DFT results

Formula, Symmetry, Functional, Mean atomic volume [Å³ per atom]
RbSrCuF6, "Imma, orthorhombic", r2SCAN meta-GGA, 16.2
Nb5Ru6Pt, "Immm, orthorhombic", r2SCAN meta-GGA, 15.6
Zr6AuSn, "Pm-3, cubic", r2SCAN meta-GGA, 21.5
V6C2N, P-3m1, r2SCAN meta-GGA, 10.6